Simulation summary

monoclinic C6HBr2N3O6 in C2, P = 1.5 GPa; rVV10; theoretical band gap Eg: 2.10 eV
monoclinic RbNaCdTe2 in P2/c; DD-RSH-CAM; theoretical band gap Eg: 2.68 eV